{"formula": "ordered PbHf0.5Zr0.5O3", "sg": "P4/mmm", "xc": "MACE-MPA-0 (machine-learned potential)", "elastic constant C44 [GPa]": 65.86, "highest zone-centre vibration of the computed cell [cm⁻¹]": 767.6}